PBE predicts that beta-AlGaO3 has a mean nearest-neighbour (NN) distance of aluminum for a coordination number of 4 of 1.787 Å.

LDA predicts that InGaAlN3 (P21, No. 4) has a mean nearest-neighbour (NN) distance of aluminum for a coordination number of 4 of 1.883 Å.

PBEsol gives InAl2Ga3N6 (P1, No. 1) a mean nearest-neighbour (NN) distance of aluminum for a coordination number of 4 of 1.903 Å.

PBEsol predicts that Al3Ga2Sb5 (C2, No. 5) has a mean nearest-neighbour (NN) distance of aluminum for a coordination number of 4 of 2.669 Å.